DFT results

Compound  Case  Theory  Remark  Result
a-SiO2 (4.1 OH/nm²)  band of the bend of OH bonded to Si (mixed with the Si-O stretch of OH bonded to Si; O-C stretch of CH3 bonded to O; 2 modes per cell) at the reacting site after the step O-H* + Si(nPr)(OMe)3 → O-Si(nPr)(OMe)2* + MeOH, in-plane cell area of 1.5 nm²  r2SCAN+rVV10  one small patch, and a learned potential made the glass; the product may have lower forms  contrib. of named motion to band 42 %
bare W(100) surface  one impact of a neutral 15 eV He atom, normal incidence, impact line 1.86 Å from one top W atom and 1.91 Å from another top W atom, slab at 0 K, at peak force on the projectile  r²SCAN  not checked against measurements; one trajectory, not a mean  relative potential energy (reference: substrate at rest, projectile far from the surface) 13.54 eV
amorphous In-Ga mixed oxide with a molar In-to-Ga ratio of 1:1  O atom (neighbours In at 2.09 Å (which has 5 O), In at 2.13 Å (6 O), Ga at 2.19 Å (5 O), In at 2.23 Å (6 O)), lower-energy rearrangement of defect-free quenched sample 2, with a broadening of 1 eV, photon energies calibrated to the peak measured for ZnO  LAK with a full core hole on r2SCAN geometries  not checked against measurements; a learned potential made the glass  O K-edge absorption cross section at the 1st of 2 peaks 1.08 Mb; X-ray absorption cross-section σ at the 2nd of 2 O K-edge peaks 0.88 Mb
hydroxylated monoclinic ZrO2(-111), with 4.5 bridging OH per nm²  C atom (bonded to H, C and N; one of 2 alike) of intact adsorbed 1,3-dimethylimidazol-2-ylidene, coverage 0.75 per nm²  HSE06 ΔSCF on r2SCAN+rVV10 geometries  its lab check passed, but had no case like this; a bond of the surface opens  EB(C 1s) (adsorbate-free surface E_vac = 0, calibrated to one experimental line) 290.95 eV